WC predicts that Mg2TaS3 in P-3m1 has an electronic density of states near the Fermi level (within about 0.2 eV) of 0.267 states/eV per atom.

MS2 predicts that In2NAs in R3m has an electronic density of states near the Fermi level (within about 0.2 eV) of 0.174 states/eV per atom.

WC predicts that Cs2LiVI6 in P-3m1 has an electronic density of states near the Fermi level (within about 0.2 eV) of 0.697 states/eV per atom, a spin polarisation in the vicinity of the Fermi level of 100 % and a maximum local spin moment of 1.881 μ_B.

HSE03 gives Ru4IrPdGe2 in P-4m2 (on the lattice of Fe4IrPdGe2) (remark: doubtful: it relaxed to a cell whose proportions differ from the given one's by over 8%) an electronic density of states near the Fermi level (within about 0.2 eV) of 0.525 states/eV per atom.

PBEsol gives Ta2Nb7 in C2/m (under 8 GPa) an electronic density of states near the Fermi level (within about 0.2 eV) of 1.342 states/eV per atom.

HSE06 predicts that Nb6AlIn in Pm-3 has an electronic density of states near the Fermi level (within about 0.2 eV) of 0.741 states/eV per atom.

AM05 predicts that LaZn2GaAl in Imm2 (under 8 GPa) has an electronic density of states near the Fermi level (within about 0.2 eV) of 0.278 states/eV per atom.

PBEsol gives PtAuO2 in P2/m (under uniaxial strain of -2% in the [001] direction) an electronic density of states near the Fermi level (within about 0.2 eV) of 0.395 states/eV per atom, a ΔE vs. the undeformed cell of 2.553 meV/atom and a uniaxial stress (+ tensile, − compressive) of -2.607 GPa.

r2SCAN gives YAuPb in P63/mmc an electronic density of states near the Fermi level (within about 0.2 eV) of 0.504 states/eV per atom.

PBEsol+SOC gives BiVF6 in R-3 an electronic density of states near the Fermi level (within about 0.2 eV) of 0.954 states/eV per atom, a maximum local spin moment of 1.829 μ_B and a maximum absolute site-resolved orbital moment m_orb of 0.154 μ_B.

LDA+SOC predicts that NiMoSb2 in P63/mmc has an electronic density of states near the Fermi level (within about 0.2 eV) of 0.487 states/eV per atom.

TM gives BaIr2Tl5 in Immm an electronic density of states near the Fermi level (within about 0.2 eV) of 0.497 states/eV per atom.